La at the Σ3 (112)[1-10] symmetric tilt grain boundary in bcc Mo, one solute atom per 0.73 nm²
functional: r2SCAN
remark: this method missed its lab check
minimum segregation energy over all sites, relative to a substitutional site in bulk Mo (negative if bound): -0.53 eV

Ag at the coincidence interface of Mo(110) with TiN(001), most stable interstitial site, one solute atom per 0.84 nm², matched at 12:10 surface cells, rotated by 26.2°, TiN strained by -1.9% and -4.1%
functional: r2SCAN
remark: not checked against measurements; an idealized interface, with no sites tried inside the TiN
segregation energy relative to a substitutional site in bulk Mo (negative = favorable segregation): -0.27 eV